Simulation summary

α-cristobalite SiO2(101) with 4.9 single silanols per nm², O atom (in C2H7O2Si; bonded to O and Si) of the adsorbed product of the step O-SiMe2(NMe2)* + H2O2 → O-SiMe2(OOH)* + HNMe2 (earlier: SiMe2(NMe2)2 binds at O-H and loses NMe2 as HNMe2), coverage 0.61 per nm² by r2SCAN ΔSCF on r2SCAN+rVV10 geometries (remark: its lab check passed, but had no case like this; the product may have lower forms; less sure, as electrons probably drifted into a level that the hole pulls down) -> O 1s binding energy (referenced to the vacuum level of the adsorbate-free surface, calibrated to one measured line) 538.81 eV, O 1s chemical shift referenced to the substrate's own O 1s line 0.84 eV, screening component of the substrate-referenced oxygen 1s binding-energy shift -0.01 eV
hydroxylated (-111) surface of monoclinic ZrO2 with 4.5 bridging OH groups per nm², surface O atom (bonded to 3 Zr, and to Zr of the adsorbate; 1.0 Å below the adsorbate-free surface's top heavy atom) beside the adsorbed product of the step O-Zr(NMe2)3* + H2O → O-Zr(NMe2)2(OH)* + HNMe2 (earlier: Zr(NMe2)4 binds at O-H and loses NMe2 as HNMe2), areal coverage of 0.75 per square nanometer by HSE06 ΔSCF on r2SCAN+rVV10 geometries (remark: its lab check passed, but had no case like this; the product may have lower forms) -> O 1s binding energy (referenced to the vacuum level of the adsorbate-free surface, calibrated to one measured line) 534.62 eV, O 1s chemical shift referenced to the substrate's own O 1s line -0.01 eV
pristine Rh(111), O atom (in MoO2; bonded to Mo, and to Rh of the surface) of the adsorbed product of the step MoO2Cl* → MoO2* + Cl* (earlier: MoO2Cl2 dissociates at its bond to Cl), areal coverage of 1.01 per square nanometer by PBEsol ΔSCF on r2SCAN+rVV10 geometries (remark: its lab check passed, but had no case like this; the product may have lower forms) -> O 1s BE (vs. E_F, one-point calibration to experiment) 529.66 eV
monoclinic HfO2(010) between TiN(001) electrodes with 3.7 more O per nm², O atom (bonded to 1 Nb at 1.94 Å and 2 Hf at 2.05 to 2.24 Å; bonded to the added Nb; 4.3 Å into the monoclinic HfO2(010) from the electrode's outer plane) at Nb on Hf's site (2.9 Å into the monoclinic HfO2(010) from the electrode's outer plane) in a stack by r2SCAN ΔSCF (remark: atoms' shifts narrowly missed their lab check; one small model of the interface; the oxide's binding energies are probably too high) -> O 1s BE (vs. E_F, calibrated to one measured line) 530.56 eV
pristine Mo(110), O atom (bonded to C and Si, and to Mo of the surface) of intact adsorbed SiMe3(OEt), areal coverage of 0.89 per square nanometer by RPBE ΔSCF on r2SCAN+rVV10 geometries (remark: its lab check passed, but had no case like this) -> O 1s BE (vs. E_F, one-point calibration to experiment) 532.79 eV
(0001) face of hexagonal-phase La2O3 after hydroxylation, with OH at an areal density of 10.0 nm⁻², O atom (in ClMoO2; bonded to Mo) of the adsorbed product of the step O-H* + MoO2Cl2 → O-MoO2Cl* + HCl, areal coverage of 0.83 per square nanometer by PBEsol ΔSCF on r2SCAN+rVV10 geometries (remark: its lab check passed, but had no case like this; one of several forms of this termination; the surface is metastable, as it has a lower form; the product may have lower forms; a little less sure, as it converged slowly) -> O 1s binding energy (referenced to the vacuum level of the adsorbate-free surface, calibrated to one measured line) 534.59 eV
amorphous HfO2 with 6.7 OH per nm², surface O atom (bonded to 2 Hf, and to Al of the adsorbate; 1.6 Å below the adsorbate-free surface's top heavy atom) beside intact adsorbed AlCl3, coverage 0.84 per nm² by r2SCAN ΔSCF on r2SCAN+rVV10 geometries (remark: its lab check passed, but had no case like this; one small patch, and a learned potential made the glass; a bond of the surface opens) -> O 1s binding energy (referenced to the vacuum level of the adsorbate-free surface, calibrated to one measured line) 535.27 eV, O 1s chemical shift referenced to the substrate's own O 1s line 0.92 eV, ΔBE_initial(O 1s) vs. substrate peak 0.49 eV, screening component of the substrate-referenced oxygen 1s binding-energy shift 0.43 eV
pristine surface of amorphous InGaZnO4, O atom (in CHO2; bonded to C, and to Zn of the surface) of reacted HCOOH (split into CHO2 (on In and Zn) and H (on O)), areal coverage of 0.86 per square nanometer by PBEsol ΔSCF on r2SCAN+rVV10 geometries (remark: its lab check passed, but had no case like this; one small patch, and a learned potential made the glass; other products may be lower) -> O 1s binding energy (referenced to the vacuum level of the adsorbate-free surface, calibrated to one measured line) 538.22 eV, O 1s chemical shift referenced to the substrate's own O 1s line 2.13 eV
hydrogen-terminated silicon (111) with one hydrogen atom on each outermost silicon atom, O atom (in C5H3F6O2; bonded to H and C; donating an H bond to O) of reacted hexafluoroacetylacetone (enol) (turned into C5H3F6O2 (with H from the slab, on Si)), areal coverage of 0.87 per square nanometer by r2SCAN ΔSCF on r2SCAN+rVV10 geometries (remark: its lab check passed, but had no case like this; other products may be lower) -> O 1s binding energy (referenced to the vacuum level of the adsorbate-free surface, calibrated to one measured line) 538.21 eV
hydroxylated α-Al2O3(0001), with 15.3 bridging OH per nm², surface O atom (bonded to 2 Al, and to Al of the adsorbate; accepting an H bond from O; level with the adsorbate-free surface's top heavy atom) beside the adsorbed product of the step O-H* + AlMe2(OiPr) → O-AlMe(OiPr)* + CH4, coverage 0.73 per nm² by HSE06 ΔSCF on r2SCAN+rVV10 geometries (remark: its lab check passed, but had no case like this; the product may have lower forms) -> O 1s binding energy (referenced to the vacuum level of the adsorbate-free surface, calibrated to one measured line) 533.80 eV, O 1s chemical shift referenced to the substrate's own O 1s line -0.35 eV
fluorinated anatase TiO2(001), with 4.7 terminal F per nm², surface O atom (bonded to 3 Ti; 1.9 Å below the surface's top heavy atom; one of 9 alike) by HSE06 ΔSCF on r2SCAN+rVV10 geometries (remark: its lab check passed, but had no case like this; the real surface's full reconstruction is left out) -> vacuum-referenced O 1s core-level binding energy calibrated against one experimental peak 536.78 eV, O 1s chemical shift referenced to the substrate's own O 1s line 0.04 eV
gaseous trimethoxoaluminium (Al(OMe)3), O atom (bonded to C and Al; one of 3 alike), isolated molecule by PBEsol ΔSCF on r2SCAN+rVV10 geometries (remark: its lab check passed, but lacked some of these elements) -> vacuum-referenced O 1s core-level binding energy calibrated against one experimental peak 537.69 eV, O 1s core-level shift with respect to O bound to 2 H atoms in gaseous H2O -2.21 eV
bare Cu(111), O atom (bonded to 2 O) of intact adsorbed O3, coverage 1.14 per nm² by RPBE ΔSCF on r2SCAN+rVV10 geometries (remark: at best metastable, as a reacted form is lower) -> O 1s BE (vs. E_F, one-point calibration to experiment) 532.22 eV
clean TiN(100), O atom (bonded to O, and to Ti of the surface; one of 2 alike) of intact adsorbed O3, areal coverage of 0.86 per square nanometer by RPBE ΔSCF on r2SCAN+rVV10 geometries (remark: its lab check passed, but had no case like this; at best metastable, as a reacted form is lower) -> O 1s BE (vs. E_F, one-point calibration to experiment) 530.87 eV
pristine Ru(0001), O atom (in C3NiO3; bonded to C; O-C 1.17 Å; one of 2 alike) of the adsorbed product of the step Ni(CO)4 → Ni(CO)3* + CO*, areal coverage of 0.99 per square nanometer by r2SCAN ΔSCF on r2SCAN+rVV10 geometries (remark: its lab check passed, but had no case like this; the product may have lower forms) -> O 1s BE (vs. E_F, one-point calibration to experiment) 531.27 eV
AlN(10-10), with one OH on each top Al and one H on each top N, surface O atom (bonded to H and Al; accepting an H bond from N; level with the surface's top heavy atom; one of 6 alike) by PBEsol ΔSCF on r2SCAN+rVV10 geometries (remark: its lab check passed, but had no case like this; the surface is metastable, as it has a lower form) -> vacuum-referenced O 1s core-level binding energy calibrated against one experimental peak 536.41 eV
Ir(111)-(2×2) with 0.25 ML of O in fcc sites, O atom (in C2H5O; bonded to C, and to Ir of the surface) of reacted Si(OEt)4 (split into C6H15O3Si (on Ir and O) and C2H5O (on Ir)), areal coverage of 0.98 per square nanometer by RPBE ΔSCF on r2SCAN+rVV10 geometries (remark: its lab check passed, but had no case like this; other products may be lower) -> O 1s BE (vs. E_F, one-point calibration to experiment) 529.64 eV
pristine W(110), O atom (bonded to H and C, and to W of the surface) of intact adsorbed MeOH, areal coverage of 0.88 per square nanometer by PBEsol ΔSCF on r2SCAN+rVV10 geometries (remark: its lab check passed, but had no case like this) -> O 1s BE (vs. E_F, one-point calibration to experiment) 533.60 eV
clean NiAl(110), O atom (bonded to C, and to 2 Al of the surface) of intact adsorbed acetone, areal coverage of 1.08 per square nanometer by RPBE ΔSCF on r2SCAN+rVV10 geometries (remark: its lab check passed, but had no case like this) -> O 1s BE (vs. E_F, one-point calibration to experiment) 531.19 eV